Simulation summary

r2SCANh run on La2PbHfO6 (R3), on the lattice of La2PbTiO6 finished: energy at which optical absorption first reaches 10 per micrometre = 4.392 eV, R at 589 nm = 13.81 %, n at 589 nm = 2.183, 589 nm extinction coefficient = 0.000, n at 193 nm = 2.813, 193 nm extinction coefficient = 0.696
TASK run on In2Ag2STe3 (C2, monoclinic) finished: electron band mass = 0.13 m0
r2SCAN run on TaTiW2Mo2 (I4/mmm) finished: atomic volume = 16.0 Å³ per atom
r2SCAN run on Nb2Co4Pt3 (P-3m1) (remark: doubtful) finished: E_form = -0.28 eV atom⁻¹